Simulation summary

HSE06-D3(BJ)//r2SCAN+rVV10 predicts that the reaction O-H* + InMe3 → O-InMe2* + CH4 (first ligand exchange) on wurtzite ZnO(10-10) with a hydroxylated surface: terminal OH 3.0 nm⁻², bridging OH 3.0 nm⁻², H2O 3.0 nm⁻² (1.34 nm² surface cell) (remark: r2SCAN+rVV10 missed its lab check on barriers; other bonds change too) has an activation barrier (from the adsorbed state) of 0.68 eV and an overall barrier (largest rise from any state to a later one, desorption included) of 0.68 eV. PBE0-D3(BJ)//ωB97X-D3(BJ) gives the gas-phase dissociative ionization e⁻ + AlH2(NMe2) → AlH2 + NMe2⁺ (rearranged) + 2 e⁻ (remark: not checked against measurements) a thermochemical threshold energy at 0 K of 9.73 eV. HSE06 hybrid DFT predicts that interstitial carbon near the interface between nitrided SiO2 and 4H-SiC(11-20) (d = 0.9 Å into 4H-SiC (interface 2), q = +2: 1 C + 2 Si bonded, q = -2: 4 Si bonded) (remark: one site in one model; a metastable level; the defect moves or rebonds away from this site; not converged with the cell's size; this method missed its lab check) has a vertical level above valence band of 4H-SiC (charge -1 to -2) of 3.15 eV, a relaxation energy after the vertical transition (charge -1 to -2) of 1.19 eV and a mass-weighted displacement ΔQ between the charge states (-1/-2) of 2.1 amu^½ Å. r2SCAN+rVV10//rev-vdW-DF2 gives AlCl adsorbed on the O-precovered (8.9 nm⁻²), Al/Rh-terminated RhAl(110) surface (surface cell area 1.01 nm²) (remark: the same calculation in rev-vdW-DF2 missed its lab check on clean surfaces; the surface itself rearranges; the layer rearranges into a higher form than its reference, and a lower one may exist; may include a further rebuilding of the surface) an adsorption energy (negative if bound) of -5.05 eV and a change in adsorption energy from the clean surface (positive if weaker) of -1.49 eV.